Simulation summary

crystal; symmetry; functional; net spin moment [μB/atom]
CuIn₂Se₄; I4̄, no. 82; r²SCAN+rVV10; 0.00